Simulation summary

compound & symmetry & method & result \\
\hline
rhombohedral VWF$_6$ & R-3 & r²SCAN+U & mean Bader basin volume (V) 9.9 Å³; mean Bader basin volume (W) 11.5 Å³; mean Bader basin volume (F) 14.6 Å³ \\
monoclinic Sr$_2$ZnSnN & P2$_1$/m & r²SCAN+rVV10 & mean Bader basin volume (Sr) 20.2 Å³; mean Bader basin volume (Zn) 20.9 Å³; mean Bader basin volume (Sn) 45.3 Å³; mean Bader basin volume (N) 19.1 Å³ \\
rhombohedral Na$_3$Li$_3$V$_2$F$_{12}$ & R-3c & r²SCAN+U & mean Bader basin volume (Na) 8.2 Å³; mean Bader basin volume (Li) 2.9 Å³; mean Bader basin volume (V) 7.7 Å³; mean Bader basin volume (F) 15.4 Å³ \\
monoclinic K$_2$USb$_2$Se$_6$ & C2/m & r²SCAN+rVV10 & mean Bader basin volume (K) 22.4 Å³; mean Bader basin volume (U) 21.1 Å³; mean Bader basin volume (Sb) 22.3 Å³; mean Bader basin volume (Se) 37.7 Å³ \\
monoclinic YbZrSi$_2$O$_7$ & C2 & r2SCAN & mean Bader basin volume (Yb) 14.8 Å³; mean Bader basin volume (Zr) 10.7 Å³; mean Bader basin volume (Si) 2.8 Å³; mean Bader basin volume (O) 15.2 Å³ \\
tetragonal Hf$_2$Pd$_2$Ge & P4/mbm & r2SCAN & mean Bader basin volume (Hf) 13.9 Å³; mean Bader basin volume (Pd) 20.5 Å³; mean Bader basin volume (Ge) 21.5 Å³ \\
cubic ScFe$_2$ & Fd-3m & r2SCAN & mean Bader basin volume (Sc) 11.1 Å³; mean Bader basin volume (Fe) 16.2 Å³ \\
monoclinic C$_{11}$H$_{17}$Cl$_3$O$_4$ & P2$_1$ & r²SCAN+rVV10 & mean Bader basin volume (C) 7.3 Å³; mean Bader basin volume (H) 6.0 Å³; mean Bader basin volume (O) 15.4 Å³; mean Bader basin volume (Cl) 29.7 Å³ \\
monoclinic TaTe$_3$ & P2$_1$/m & r²SCAN+rVV10 & mean Bader basin volume (Ta) 15.4 Å³; mean Bader basin volume (Te) 31.6 Å³ \\
monoclinic BaFe$_2$(SeO$_3$)$_4$ & P2/c & r²SCAN+U & mean Bader basin volume (Ba) 25.2 Å³; mean Bader basin volume (Fe) 7.6 Å³; mean Bader basin volume (Se) 16.0 Å³; mean Bader basin volume (O) 14.8 Å³ \\
tetragonal La$_2$FePt$_3$Si$_4$ & P-4m2 & r2SCAN & mean Bader basin volume (La) 20.1 Å³; mean Bader basin volume (Fe) 13.9 Å³; mean Bader basin volume (Pt) 23.9 Å³; mean Bader basin volume (Si) 13.7 Å³ \\
Li2CdPb & Fm-3m & r2SCAN & mean Bader basin volume (Li) 3.8 Å³; mean Bader basin volume (Cd) 30.5 Å³; mean Bader basin volume (Pb) 40.5 Å³ \\
cubic Ba$_2$BiRuO$_6$ & Fm-3m & r2SCAN & mean Bader basin volume (Ba) 23.3 Å³; mean Bader basin volume (Bi) 15.6 Å³; mean Bader basin volume (Ru) 9.7 Å³; mean Bader basin volume (O) 13.5 Å³ \\
rhombohedral ScHf$_3$Zr$_3$N$_8$ & R-3m & r2SCAN & mean Bader basin volume (Sc) 8.0 Å³; mean Bader basin volume (Hf) 10.9 Å³; mean Bader basin volume (Zr) 11.3 Å³; mean Bader basin volume (N) 13.7 Å³ \\
C16H16Cl2N2O3 & P-1 & r²SCAN+rVV10 & mean Bader basin volume (C) 9.8 Å³; mean Bader basin volume (H) 5.8 Å³; mean Bader basin volume (O) 15.5 Å³; mean Bader basin volume (N) 13.4 Å³; mean Bader basin volume (Cl) 30.4 Å³ \\
triclinic TlAg$_2$OsCl$_8$ & P-1 & r²SCAN+rVV10 & mean Bader basin volume (Tl) 30.0 Å³; mean Bader basin volume (Ag) 19.5 Å³; mean Bader basin volume (Os) 13.0 Å³; mean Bader basin volume (Cl) 26.0 Å³ \\